Calculated properties

When SrLaZn2Sb2 in P-3m1 (keeping the SrLaCu2Sb2 lattice) is calculated with vdW-DF-cx, the N(E) within ~0.2 eV of EF is 0.512 states/eV per atom.

When Y2CoRu3P4 in C222 (+2% (001) biaxial strain, out-of-plane dimension fixed) is calculated with vdW-DF3-opt2, the N(E) within ~0.2 eV of EF is 0.580 states/eV per atom.

When Pt2Ge in P63/mmc (keeping the Ni2Ge lattice) is calculated with LDA, the N(E) within ~0.2 eV of EF is 0.421 states/eV per atom.

When TiCo5 in Cmmm (on the lattice of TiIr5) is calculated with LDA (VWN) (remark: doubtful), the N(E) within ~0.2 eV of EF is 1.300 states/eV per atom, the spin polarization ratio near the Fermi energy is -66.73 % and the largest on-site spin moment is 1.661 μB.

When Ti3MoCN in Imm2 is calculated with HSE, the N(E) within ~0.2 eV of EF is 0.317 states/eV per atom.

When PtPdIn in C2/m is calculated with LDA, the N(E) within ~0.2 eV of EF is 0.329 states/eV per atom.

When TiMnAu4 in C2/m is calculated with PBEsol+SOC, the N(E) within ~0.2 eV of EF is 0.492 states/eV per atom, the largest on-site spin moment is 3.946 μB and the largest orbital moment magnitude on any atom is 0.031 μB.

When Ta2Se in P4/nmm (uniaxially strained by -0.8% along [110]) is calculated with r2SCAN+rVV10, the N(E) within ~0.2 eV of EF is 0.612 states/eV per atom.